Simulation summary

Task: estimate the PBE0-D3(BJ)//ωB97X-D3(BJ) result for the dissociative attachment process e + RuFCl3 → Cl⁻ + RuFCl2 in the gas phase (remark: not checked against measurements; a ground state's spin is unsure).
Answer: 0 K thermochemical threshold energy -1.22 eV

Q: What does PBEsol give for a single F adatom on Ti(0001) (remark: the program warned about an electronic state)?
A: The minimum adatom–Ti distance in the ground-state adsorption geometry is 2.07 Å, the perpendicular height over the clean surface's highest atom, in the most favorable site is 1.25 Å, the absolute Hirshfeld spin moment of the adatom at its most stable site is 0.01 Bohr magnetons and the ΔE(hcp − fcc) is 0.230 eV.